Simulation summary

Formula; Symmetry; Theory; Remark; E_f [eV/atom]; experiment
AsCa5P7; Cm; DFT (PBEsol); -; -0.9; -
HgSe2Zr; R-3m; AM05; -; -1.0; -
KLiO2; P63/mmc; RPA@r²SCAN; -; -1.4; -
CaHf2O6Pb; Imm2; SevenNet-0+D3(BJ) (machine-learned potential); -; -3.1; -
ordered Ba0.5Sr0.5Te; R3m; rev-vdW-DF2; doubtful: it includes the strain energy of another functional's geometry; -1.8; -
BaSe6SrY2; Cm; DFT (PBEsol); -; -1.7; -
Cu2LaPd; R3m; SevenNet-l3i5 (machine-learned potential); -; -0.4; -
AlNiSb; F-43m; DFT (PBEsol); -; -0.4; -
AsGaSSe3; P1; HSE06 hybrid DFT; -; -0.3; -
Pd3Si; C2/m; HSE06 hybrid DFT; -; -0.7; Pd3Si (Pnma): formation enthalpy = -253 kJ/mol (298 K)
PbSeSnTe3Zn2; Pm; BEEF-vdW; -; -0.4; -
ordered SnS1.75Te0.25; Pm; r2SCAN meta-GGA; doubtful: it includes the strain energy of another functional's geometry; -0.4; -
Bi4SeTe5; R-3m; r²SCAN+SOC; doubtful: it includes the strain energy of another functional's geometry; -0.2; -
CHf2Mg; P63/mmc; MACE-MPA-0 (machine-learned potential); -; -0.5; -
ordered FeSn0.5Ge0.5; P4/mmm; PET-OMat-S (machine-learned potential); -; 0.2; -
Sc4Al3; P6/mmm; HSE06 hybrid DFT; -; -0.4; -
GeLa2Pd; Amm2; PET-MAD-S 1.6 (machine-learned potential); -; -0.9; -
Sr2Ag; I4/mcm; DFT (PBEsol); -; -0.2; -
GeSb2Se2Te2; R-3m; r2SCAN meta-GGA; -; 0.0; -
Hf2S5Te3Zr2; Pm; optPBE-vdW; -; -1.4; -
ZrAgGa2; P4/mmm; DFT (PBEsol); -; -0.5; -
CrC (chromium monocarbide); Cmcm; DFT-LDA; doubtful: it includes the strain energy of another functional's geometry; 0.2; -
LiAlS2 (lithium aluminum disulfide); P3m1; PET-OMat-S+D3(BJ) (machine-learned potential); -; -1.3; -
InLa2NY; P4/mmm; HSE06 hybrid DFT; doubtful: it includes the strain energy of another functional's geometry; -1.0; -